DFT results

Within r2SCAN, wurtzite BP (space group P63mc) is found to have a transverse speed of sound in a polycrystal of 7.657 km/s and an elastic Debye temperature of 1100 K. As measured, BP (F-43m) has a Debye temperature of 985 K.
the tungsten molybdenum nitride WMoN (space group I41md) (under uniaxial strain of +2% in the [110] direction) was studied in PBEsol, where its lattice constant a equals 4.271 Å, its lattice constant c equals 7.854 Å, its density equals 13.62 g/cm³, its mean distance to the nearest neighbour equals 2.080 Å, its shortest distance from N to its first shell of neighbours equals 2.079 Å and its longest distance from N to its first shell of neighbours equals 2.139 Å.
Ti3Co3Ge2Si (space group P-62m) (-4.5% biaxial strain in the (0001) plane, other dimensions held) was studied in PBEsol, where its density of states within about 0.2 eV of the Fermi level equals 0.625 states/eV per atom, its largest spin moment on one atom equals 0.000 μB and its mean in-plane stress, positive in tension equals -24.57 GPa.
OsSnO (space group Pmn21) was studied in PBEsol (remark: doubtful), where its lattice constant c equals 6.335 Å.
Within PBEsol, MnCo4Ni3 intermetallic (space group P-4m2) ((100) plane strained biaxially by -1.5%) is found to have a calculated band gap of 0.00 eV.
the yttrium scandium gallium nitride YScGaN3 (space group I4mm) was studied in optB86b-vdW (remark: doubtful), where its mean electron mass equals 0.28 m_e.
Within PBE, AgIn3 intermetallic (space group P4/mmm) is found to have a mean Fermi velocity of 9.742 10⁵ m/s, a Drude plasma energy (mean over directions) of 8.011 eV, a Drude plasma energy (in the basal plane) of 8.486 eV, a Drude plasma energy (along c) of 6.962 eV, a resistivity times mean free path, ρλ (mean over directions) of 9.751 10⁻¹⁶ Ω m² and a resistivity times mean free path, ρλ (in the basal plane) of 8.897 10⁻¹⁶ Ω m².
Within PBEsol+D3(BJ), a two-dimensional structure of BiSbTe3 (in-plane strain: +2.4%, biaxial) is found to have a calculated band gap of 0.58 eV.
Within r2SCAN, alpha-GaPO4 (space group P3121) is found to have a mean electron mass of 0.50 m_e.
Within PBEsol, the aluminum gallium nitride AlGa2N3 (space group Cmc21) is found to have a lowest optical phonon at the zone centre (negative if imaginary) of 151.5 cm⁻¹, a mean electronic relative permittivity of 5.330 and a long-wavelength refractive index (mean over directions) of 2.309.
PdPb2 intermetallic (space group I4/mcm) (at 1 GPa) was studied in PBEsol, where its density of states within about 0.2 eV of the Fermi level equals 0.484 states/eV per atom and its melting point equals 784.2 K. Experimentally, PdPb2 (I4/mcm) at ambient pressure has a melting point of 454 °C.
zinc-blende CdTe ((110) plane strained biaxially by -1%) was studied in PBE, where its lowest optical phonon at the zone centre (negative if imaginary) equals 137.6 cm⁻¹.